Calculated properties

formula, symmetry, method, remark, enthalpy of mixing ΔH_mix from the C2/m end members NbSn2S6 and NbSn2Se6 [meV per atom]
NbSn2Se2S4, "C2/m, No. 12", HISS, doubtful: it includes the strain energy of another functional's geometry, 10.18